With LAK on r2SCAN geometries, we obtain for an O atom (bonded to 1 In, 1 Ga and 2 Zn at 1.93 to 2.15 Å) in amorphous oxide with a metal composition of In:Ga:Zn = 1:1:2 (melt-quench model no. 6, without defects) (remark: such values missed their lab check; a learned potential made the glass) a quadrupole coupling C_Q of ¹⁷O of -2.27 MHz.

Calculations on a hydroxyl's O at an O vacancy holding two H (charge +2) in a-InGaZnO4 (low density, 4.75 g/cc) with HSE06 ΔSCF on r2SCAN geometries (remark: a learned potential made the glass; without the cell's charged background, about 0.2 eV higher per unit of positive charge; some sites include a lasting rearrangement of the glass) yield a core-level O 1s binding-energy shift (relative to its element's mean in the defect-free film, mean over 8 sites) of 2.12 eV, a core-level O 1s binding-energy shift (relative to its element's mean in the defect-free film, lowest of 8 sites) of 1.75 eV and a core-level O 1s binding-energy shift (relative to its element's mean in the defect-free film, highest of 8 sites) of 2.56 eV.

With DFT-r2SCAN, we obtain for the Σ41 (540)[001] symmetric tilt grain boundary in fcc Ir (remark: this method missed its lab check) a grain boundary energy of 1.605 J/m² and an excess volume per area of 0.29 Å.

With rev-vdW-DF2, we obtain for CH3CH2CH3 on Al-terminated gamma-TiAl(110) (remark: this method missed its lab check on binding energies) a harmonic free energy of adsorption at 10 Pa (200 °C) of 0.81 eV, a harmonic free energy of adsorption at 10 Pa (300 °C) of 1.02 eV and a harmonic free energy of adsorption at 10 Pa (400 °C) of 1.22 eV.

Calculations on the reaction SiI2OCH3* → SiIOCH3* + I* on Si-terminated TaSi2(10-12) with harmonic transition-state theory on optB88-vdW//rev-vdW-DF2 (remark: the same calculation in rev-vdW-DF2 missed its lab check on barriers; a pose with a barely broken bond is lower; the surface itself rearranges) yield a log10 of the backward rate constant in s⁻¹ (300 °C, per site at unit coverages) of 7.4.

With DFT-HSE06, we obtain for the N_O–H_i pair in alpha-Al2O3 (R-3c) (charge +1, spin 1/2, about C1 symmetry, nucleus: Al with 5 O at 1.83 to 1.94 Å, 1 N at 1.93 Å and 1 H at 2.06 Å, 1.93 Å from the atom with the most spin) a quadrupole coupling eQVzz/h of ²⁷Al of -4.00 MHz, a field-gradient asymmetry η of 0.34, a net spin on the atom (in its Voronoi cell) of 0.000 electrons, a net s spin on the atom (in its PAW sphere) of -0.002 electrons, a net p spin on the atom (in its PAW sphere) of -0.001 electrons and a net d spin on the atom (in its PAW sphere) of 0.001 electrons.

Calculations on a slab model of the orthorhombic Pca21 HfO2 (110) surface (free-standing, 8 cation layers) (polar along c, each face carrying 1 × 2 F in place of 1 O per 36 Å²) with r2SCAN+rVV10 (remark: not checked against measurements) yield a change from the bulk in the spacing between cation layers 1 and 2 (counted from the surface, mean of both faces) of -6.7 %, a change from the bulk in the spacing between cation layers 2 and 3 (counted from the surface, mean of both faces) of 3.0 %, a change from the bulk in the spacing between cation layers 3 and 4 (counted from the surface, mean of both faces) of -1.5 % and a change from the bulk in the spacing between cation layers 4 and 5 (counted from the surface, mean of both faces) of 0.8 %.

With harmonic transition-state theory on rev-vdW-DF2, we obtain for the reaction SiF3CH3* → CH3* + SiF3* on Ru/Si-terminated CsCl-type RuSi(110) (remark: this method missed its lab check on barriers; DFT didn't follow the whole path) a log10 of the forward rate constant in s⁻¹ (200 °C) of -1.7, a log10 of the forward rate constant in s⁻¹ (300 °C) of 0.4, a log10 of the forward rate constant in s⁻¹ (400 °C) of 2.0, a log10 of the backward rate constant in s⁻¹ (300 °C, per site at unit coverages) of -0.2 and a log10 of the reaction probability per collision from the gas (300 °C) of -12.8.

With PBE0-D3(BJ)//ωB97X-D3(BJ), we obtain for the gas-phase dissociative ionization e⁻ + 4-MeC6H4NH2 → C7H8N (SMILES Cc1ccc([NH])cc1) + H⁺ + 2 e⁻ (parent molecule: 4-methylaniline) a thermochemical threshold energy at 0 K of 17.35 eV.

Calculations on Y-doped ferroelectric ZrO2 (Pca21, 6.25% cation substitution, 1.56% of O sites vacant for charge compensation) with dopants filling adjacent (001) cation planes one after another (Zr30Y2O63 simulation cell under stress-free conditions, homogeneous 180° switching with the roles of the ferroelectric and spacer layers reversed) with HSE06 on r2SCAN+rVV10 geometries yield a computed band gap (at the transition state) of 5.28 eV.

Calculations on the gas-phase reaction Al(C2H5)2(dmap) → Al(C2H5)2 + dmap (dmap: 1-dimethylamino-2-propoxide) with r2SCAN-D4//PBE0-D3(BJ) (remark: not checked against measurements) yield a reaction enthalpy at 298 K of 528.1 kJ/mol.

Calculations on atomic Cl adsorbed on bare β-Si3N4(0001) (θ = 0.67 nm⁻²) with rev-vdW-DF2//r2SCAN+rVV10 (remark: not checked against measurements; the surface is metastable, as it has a lower form) yield an adsorption energy (negative if bound) of -3.21 eV and an adsorption energy (against half a free Cl2 molecule) of -1.80 eV.

Calculations on the reaction SiBr* → Br* + Si* on Si-terminated C54-TiSi2(111) with harmonic transition-state theory on RPBE//rev-vdW-DF2 yield a log10 of the forward rate constant in s⁻¹ (200 °C) of 9.4, a log10 of the forward rate constant in s⁻¹ (300 °C) of 10.0 and a log10 of the forward rate constant in s⁻¹ (400 °C) of 10.4.

With r2SCAN with semicore states, we obtain for an O atom (bonded to 3 Ga at 1.82 to 1.95 Å) (the higher in coupling of 2 such) in a-Ga2O3 (melt-quench model no. 2, without defects) (remark: such values missed their lab check; a learned potential made the glass) a quadrupole coupling C_Q of ¹⁷O of 5.83 MHz.

With DFT-PBEsol, we obtain for randomly placed Co vacancies in CoSi2 (Fm-3m) (2.9 defects per 100 lattice sites, i.e. 9% of the Co sublattice) a root-mean-square displacement of the atoms from their lattice sites of 0.05 Å and a largest principal strain against the perfect crystal at equal volume (in any cell, uncertain by up to 2 points) of 0.3 %.

Calculations on the B_C–H_i pair in 4H-SiC (4H polytype, charge 0, Cs symmetry, local vibrational mode: the 2nd highest of 2, a bend or wag of H across its bond to B) with DFT-r2SCAN yield a harmonic wavenumber of 1550 cm-1 and a harmonic wavenumber (D in place of the defect's H) of 1128 cm-1.

Calculations on wz-AlN with a cation-site Yb concentration of 16.7% (zero stress, one Al40Yb8N48 special quasirandom structure (SQS), single-domain) with DFT (LDA) (remark: not checked against measurements) yield an elastic constant C11 of 324 GPa, an elastic constant C12 of 146 GPa, an elastic constant C13 of 128 GPa, an elastic constant C33 of 276 GPa and an elastic constant C44 of 97 GPa.

Calculations on the reaction CH2OH* → CH2* + OH* on Ni/Si-terminated NiSi(111) with harmonic transition-state theory on RPBE//rev-vdW-DF2 yield a log10 of the forward rate constant in s⁻¹ (200 °C) of 6.5, a log10 of the forward rate constant in s⁻¹ (300 °C) of 7.7, a log10 of the forward rate constant in s⁻¹ (400 °C) of 8.5 and a log10 of the backward rate constant in s⁻¹ (300 °C, per site at unit coverages) of -7.3.

With DD-PBE0 on r2SCAN geometries, we obtain for an added potassium atom in amorphous SiOₓ at x = 1.5 (total charge +1, EF halfway between the band edges, sample mean over cells with the metal at each cell's lowest-energy site) (remark: not checked against measurements; the glass is a bond-switching model) a solution energy (against a free K atom) of -2.43 eV.

With r2SCAN+rVV10, we obtain for one H2 molecule in borosilicate glass with an atomic ratio B:Si = 4:15 (modeled as Si30B8O72) (saddle point at the diffusion bottleneck in one simulation cell, ring of 7 Si + 3 B + 10 O, center 2.49 Å from the nearest unperturbed host atom, closest contact d(H–O) = 2.40 Å) (remark: the glass is a bond-switching model; one of the path's saddles is unconfirmed, so the barrier may be too low) a Bader charge of the molecule of 0.01 e, a bond length in the molecule of 0.742 Å, a largest displacement of an atom of the glass of 0.17 Å and a strain energy of the glass of 0.04 eV.

With PBE0-D3(BJ) on r2SCAN+rVV10 geometries, we obtain for the reaction Si-O + NH3 → Si-NH2 + H-O of one molecule with one Si-O bond in Si28B6P4O75 model of BPSG with three B and two P for every 14 Si (attack at the Si of one SiO4 unit, 1.61 Å bond taken as typical, leaving O shared by 2 Si with a bridging angle of 139°) (remark: the glass is a bond-switching model; a higher saddle may lie on the way) a computed gap of the cell at Γ (at the transition state) of 7.32 eV.

With DFT-r2SCAN, we obtain for Co2ZrSi2 (I4/mmm) (remark: not checked against measurements) an electron-phonon coupling constant λ of 0.213, a transport electron-phonon coupling constant λ_tr (along a) of 0.239, a transport electron-phonon coupling constant λ_tr (along c) of 0.222 and a logarithmic average phonon energy ω_log of 25.1 meV.

With ωB97M-V//ωB97X-D3(BJ), we obtain for the gas-phase fragmentation reaction [Ru(CO)2(PH3)]⁺ → [PH3]⁺ + Ru(CO)2 (remark: not checked against measurements; unsure, as CCSD(T) disagrees) a dissociation energy at 0 K of 4.62 eV.

With rev-vdW-DF2//r2SCAN+rVV10, we obtain for SiMe3(OMe) adsorbed on bare Cu2O(111) (molecular adsorbate, areal density 0.81 nm⁻²) (remark: not checked against measurements) an adsorption energy (negative if bound) of -1.01 eV.